We ran DFT (r2SCAN) on KSrSb (space group P6₃/mmc) and found that its me* is 0.33 m_0. We ran PET-MAD-S 1.6 (machine-learned potential) on FrK₃Br₄ (space group Cmmm) and found that its lowest zone-centre optic mode frequency (negative when imaginary) is 30.94 cm^-1. When MoAlB₄ (space group P6/mmm) is calculated with DFT (PBEsol), the lattice parameter a is 2.969 Å, the lattice constant c is 6.706 Å, the crystal density is 5.390 g/cm^3, the average distance from each atom to its closest neighbor is 1.942 Å, the shortest bond length from B to its first coordination sphere is 1.714 Å and the largest B–ligand distance in the first coordination shell is 1.714 Å. When zinc-blende SiGe is calculated with PET-OMAD-S (machine-learned potential), the Vickers hardness predicted by an empirical model is 7.016 GPa, the longitudinal wave velocity of the polycrystalline aggregate is 5.928 km/s, the polycrystalline transverse sound velocity is 3.432 km/s and the θD from elastic constants is 409.8 K. When Ti₃Cd (space group P6₃/mmc) is calculated with r2SCAN+SOC, the density of states within about 0.2 eV of the Fermi energy is 1.501 states/eV per atom. When CuZnScSe3 (space group Cm) is calculated with DFT (PBEsol) (remark: doubtful), the mh* (harmonic average over directions) is 0.833 m_0. We ran G0W0+BSE on MgHgS₂ (space group C2/m) and found that its binding energy of the lowest Q = 0 exciton is 0.268 eV, its lowest optically allowed excitonic transition energy is 3.153 eV and its RI at 589 nm (incl. excitons) is 2.676. When CuInSn (space group P2₁/m) is calculated with DFT (PBEsol), the electron-phonon resistivity at 300 K is 12.2 μΩ·cm.